Simulation summary

Compound & Space group & Method & Result \\
\hline
PaPu2O8 & #1 & r2SCAN & hole mass (along a) 5.9 m_e; hole mass (at 2° from c) 48 m_e \\
EuSb2O4Cl & #123 & r2SCAN & hole mass (in the ab plane) 0.69 m_e; hole mass (along c) 2.9 m_e \\
CsAgS & #63 & r²SCAN+rVV10 & hole mass (along c) 0.86 m_e; hole mass (along a) 0.92 m_e; hole mass (along b) 4.3 m_e \\
Gd4N2Se3 & #12 & r2SCAN & hole mass (at 7° from the normal to the ab plane) 0.44 m_e; hole mass (along b) 1.5 m_e; hole mass (at 7° from a) 3.6 m_e \\
KGe3As3 & Pnma & r²SCAN+rVV10 & hole mass (along c) 0.48 m_e; hole mass (along b) 0.68 m_e; hole mass (along a) 1.5 m_e \\
YZn3P3 & #194 & r2SCAN & hole mass (in the ab plane) 0.36 m_e; hole mass (along c) 0.77 m_e \\
Ba7CoV6O21Cl4 & #63 & r²SCAN+U & hole mass (along c) 6.8 m_e \\
GdSc3(BO3)4 & P-1 & r2SCAN & hole mass (at 12° from [011]) 1.5 m_e; hole mass (at 12° from the normal to the bc plane) 2.2 m_e; hole mass (at 11° from [01−1]) 3.2 m_e \\
Ce2AcNpO8 & #47 & r2SCAN & hole mass (along b) 24 m_e; hole mass (along c) 34 m_e; hole mass (along a) 43 m_e \\
C12H5Cl2N5O7 & #2 & r²SCAN+rVV10 & hole mass (at 7° from [01−1]) 4.2 m_e; hole mass (at 15° from the normal to the bc plane) 30 m_e; hole mass (at 27° from [011]) 48 m_e \\
C6H6I2N2O & P-1 & r²SCAN+rVV10 & hole mass (along c) 1.7 m_e; hole mass (at 15° from the normal to the bc plane) 49 m_e \\
NiMnSc2O6 & P21/c & r²SCAN+U & hole mass (at 2° from a) 1.3 m_e; hole mass (along b) 1.6 m_e; hole mass (at 2° from the normal to the ab plane) 41 m_e \\
LaAcIn2Se4 & #10 & r²SCAN+rVV10 & hole mass (normal to the ab plane) 0.20 m_e; hole mass (along b) 0.40 m_e; hole mass (along a) 0.42 m_e \\
SrCrIrO6 & #149 & r2SCAN & hole mass (in the ab plane) 3.1 m_e \\
BaWN3 & #1 & r2SCAN & hole mass (at 17° from [10−1]) 0.59 m_e; hole mass (at 10° from a) 1.9 m_e; hole mass (normal to the ac plane) 12 m_e \\
C7H8Br2Pd & #62 & r²SCAN+rVV10 & hole mass (along b) 1.1 m_e; hole mass (along a) 18 m_e \\